DFT results

compound	case	functional	remark	core-level C 1s binding-energy shift (relative to C bonded to 3 H and N in gaseous As(NMe2)3, after adding the adsorbate-free surface's work function) [eV]	final-state (screening) part of the C 1s shift (relative to C bonded to 3 H and N in gaseous As(NMe2)3, after adding the adsorbate-free surface's work function) [eV]
clean Cu(111) surface	C atom (bonded to 3 H and N; one of 6 alike) of intact adsorbed As(NMe2)3, at a coverage of 1.14/nm²	r2SCAN ΔSCF on r2SCAN+rVV10 geometries	not checked against measurements; the hole is probably overscreened in this small cell	-0.29	-1.96